Calculated properties

formula, symmetry, case, theory, remark, result
Hf4PtPd, P4/mmm, +0.75% biaxial strain in the (001) plane, PBEsol, -, atomic volume 19 Å³/atom
RbCl₂, #139, -, HISS, -, atomic volume 39 Å³/atom
C2H10BN, P21/c, -, SevenNet-l3i5+D3(BJ) (machine-learned potential), -, atomic volume 8 Å³/atom
TiTe3, P4/mmm, -1% biaxial strain in the (110) plane, SCAN+rVV10, -, atomic volume 28 Å³/atom
MgCd₅Se₂Te₄, #156, -, LDA, -, theoretical minimum direct band gap 0.315 eV
ZrNbMo₂Si₂, #31, -, PET-MAD-S 1.6 (machine-learned potential), -, lowest q = 0 optical phonon frequency ν_opt (minus sign if imaginary) 122.2 1/cm
Sc₂Au₂In₃, #12, -, PBEsol, -, E_f -0.5 eV per atom
CrAg₂, #139, -, PBEsol+SOC, -, theoretical bandgap 0.0 eV
LuZnPTe, R-3m, -, vdW-DF-C09, doubtful: it includes the strain energy of another functional's geometry, E_f -0.8 eV per atom
Ta₄SnC₂As, #187, -, LDA, -, DOS within ~0.2 eV of EF 0.397 states/eV per atom
HfSi₄C₄Sn, #8, (001) in-plane biaxial strain of +1.5%, GAM, -, atomic volume 14 Å³/atom
Cd₅ZnSe₅Te, #25, -, SevenNet-l3i5 (machine-learned potential), -, E_f -0.6 eV per atom